hexagonal Cr2SbTe in P-6m2, ε_biax = +2.4% in the (0001) plane, all other strains zero / r²SCAN+rVV10 / mean density of states in a window of roughly ±0.2 eV centred on E_F 0.307 states/eV per atom / average v_F 4.618 10⁵ m/s / spin polarization near the Fermi level 92.02 % / highest spin magnetic moment among all atomic sites 3.696 μB / ΔE vs. the undeformed cell 12.70 meV per atom / mean biaxial stress (tension positive) 3.740 GPa
rhombohedral Ti2CNb in R-3m, under 2 GPa / PBEsol / mean density of states in a window of roughly ±0.2 eV centred on E_F 1.033 states/eV per atom / average v_F 2.746 10⁵ m/s
Heusler MoCo2Ge / vdW-DF-cx / mean density of states in a window of roughly ±0.2 eV centred on E_F 1.772 states/eV per atom / average v_F 1.636 10⁵ m/s / spin polarization near the Fermi level -35.08 % / highest spin magnetic moment among all atomic sites 0.730 μB
layered perovskite distrontium ruthenate in I4/mmm, under biaxial strain of +0.8% in the (001) plane / PBE / mean density of states in a window of roughly ±0.2 eV centred on E_F 0.506 states/eV per atom / spin polarization near the Fermi level 13.81 % / highest spin magnetic moment among all atomic sites 0.339 μB / ΔE vs. the undeformed cell 1.542 meV per atom / mean biaxial stress (tension positive) 2.062 GPa
cubic Mo (molybdenum) in Im-3m / PBE / mean density of states in a window of roughly ±0.2 eV centred on E_F 0.630 states/eV per atom / average v_F 7.780 10⁵ m/s / Hill-averaged shear modulus G_H 119.3 GPa / E_Hill 310.2 GPa / elastic tensor component C11 458.7 GPa / elastic tensor component C12 158.6 GPa [experiment: shear modulus = 119.64 GPa (polycrystal, 298 K), Young's modulus = 325 GPa (bcc), C11 = 463.7 GPa (bcc, 298 K), C12 = 176 GPa (bcc)]
CdAg in Pm-3m / PBEsol / mean density of states in a window of roughly ±0.2 eV centred on E_F 0.250 states/eV per atom / average v_F 14.60 10⁵ m/s / Hill-averaged shear modulus G_H 21.16 GPa / E_Hill 59.21 GPa / elastic tensor component C11 101.7 GPa / elastic tensor component C12 96.18 GPa
tetragonal Ru2HgSi in P4/mmm, [110] axis strained by +2.4%, remaining dimensions unchanged / PBEsol / mean density of states in a window of roughly ±0.2 eV centred on E_F 1.101 states/eV per atom / average v_F 3.041 10⁵ m/s / uniaxial stress (tension positive) 7.130 GPa
rhombohedral InGaAsSb in R3m, under biaxial strain of +1% in the (0001) plane / r2SCAN / mean density of states in a window of roughly ±0.2 eV centred on E_F 0.070 states/eV per atom
rhombohedral HfZr3N4 in R-3m, -0.75% strain applied along the [0001] axis / PBEsol / mean density of states in a window of roughly ±0.2 eV centred on E_F 0.298 states/eV per atom / uniaxial stress (tension positive) -2.558 GPa
hexagonal LuPdIn in P-62m, under biaxial strain of -2% in the (0001) plane / PBE / mean density of states in a window of roughly ±0.2 eV centred on E_F 0.634 states/eV per atom
hexagonal TaVN2 in P-6m2, under biaxial strain of +2.4% in the (10-10) plane / PBEsol (remark: doubtful) / mean density of states in a window of roughly ±0.2 eV centred on E_F 0.079 states/eV per atom
orthorhombic SnAl2 in Immm, under 3 GPa / PBE / mean density of states in a window of roughly ±0.2 eV centred on E_F 0.435 states/eV per atom / average v_F 14.33 10⁵ m/s
ZrNbMn in Imma, +1.6% uniaxial strain along [001] / SCAN / mean density of states in a window of roughly ±0.2 eV centred on E_F 0.837 states/eV per atom / spin polarization near the Fermi level -8.90 % / highest spin magnetic moment among all atomic sites 2.322 μB
Co3Ir in P-6m2 / PBEsol / mean density of states in a window of roughly ±0.2 eV centred on E_F 1.226 states/eV per atom / average v_F 2.661 10⁵ m/s / spin polarization near the Fermi level -3.29 % / highest spin magnetic moment among all atomic sites 1.731 μB
Al2AsN in P-4m2 / PBE / mean density of states in a window of roughly ±0.2 eV centred on E_F 0.227 states/eV per atom / average v_F 4.756 10⁵ m/s
rhombohedral RuNiGe4 in R-3m, under biaxial strain of +1% in the (11-20) plane / PBEsol / mean density of states in a window of roughly ±0.2 eV centred on E_F 0.486 states/eV per atom / ΔE vs. the undeformed cell 1.103 meV per atom / mean biaxial stress (tension positive) 1.254 GPa
tetragonal CaRuO2Se in P4/mmm, under 15 GPa / PBEsol / mean density of states in a window of roughly ±0.2 eV centred on E_F 0.496 states/eV per atom
CuGaS2 in P3m1, -3% biaxial strain in the (0001) plane, other dimensions held / PBE (remark: doubtful) / mean density of states in a window of roughly ±0.2 eV centred on E_F 0.075 states/eV per atom
orthorhombic GaAlNAs in Pmc21 / PBEsol / mean density of states in a window of roughly ±0.2 eV centred on E_F 0.071 states/eV per atom
β-LiPb in Pm-3m / r2SCAN / mean density of states in a window of roughly ±0.2 eV centred on E_F 0.327 states/eV per atom / average v_F 14.81 10⁵ m/s / Hill-averaged shear modulus G_H 11.81 GPa / E_Hill 31.98 GPa / elastic tensor component C11 45.51 GPa / elastic tensor component C12 31.78 GPa
rhombohedral TiCu in R-3m / PBE / mean density of states in a window of roughly ±0.2 eV centred on E_F 1.083 states/eV per atom / average v_F 3.451 10⁵ m/s
monoclinic PtPd3SiGe3 in Pm, under biaxial strain of +2% in the (001) plane / MS2 / mean density of states in a window of roughly ±0.2 eV centred on E_F 0.256 states/eV per atom
orthorhombic WVSi2 in Pmc21, using the WTiSi2 cell parameters / PBE / mean density of states in a window of roughly ±0.2 eV centred on E_F 0.688 states/eV per atom / spin polarization near the Fermi level -7.70 % / highest spin magnetic moment among all atomic sites 0.577 μB
orthorhombic Zr3Ta3Pb4 in Amm2 / r2SCAN / mean density of states in a window of roughly ±0.2 eV centred on E_F 0.489 states/eV per atom
cubic NiGe (nickel germanide) in P213 / PBE / mean density of states in a window of roughly ±0.2 eV centred on E_F 0.439 states/eV per atom
PdCuNiSn in F-43m, at 5 GPa / SCAN / mean density of states in a window of roughly ±0.2 eV centred on E_F 0.463 states/eV per atom / average v_F 7.553 10⁵ m/s
orthorhombic Ag2CuSn in Pmm2 / PBE+D3(BJ) / mean density of states in a window of roughly ±0.2 eV centred on E_F 0.276 states/eV per atom
Mn2P2S3Te3, sheet / PW91 / mean density of states in a window of roughly ±0.2 eV centred on E_F 0.340 states/eV per atom / spin polarization near the Fermi level 48.47 % / highest spin magnetic moment among all atomic sites 4.038 μB
tetragonal BaHf3O6 in P4/mmm, using the BaTi3O6 cell parameters / PBEsol / mean density of states in a window of roughly ±0.2 eV centred on E_F 0.463 states/eV per atom
monoclinic GePb4C in Cm / MS2 / mean density of states in a window of roughly ±0.2 eV centred on E_F 0.341 states/eV per atom
tetragonal La2AuAgAl6 in P4mm, -1% strain applied along the [010] axis / PBEsol / mean density of states in a window of roughly ±0.2 eV centred on E_F 0.254 states/eV per atom / ΔE vs. the undeformed cell 0.775 meV per atom / uniaxial stress (tension positive) -1.225 GPa
trigonal NbWS2Te2 in P3m1, -1% strain applied along the [1-100] axis / r2SCAN / mean density of states in a window of roughly ±0.2 eV centred on E_F 0.612 states/eV per atom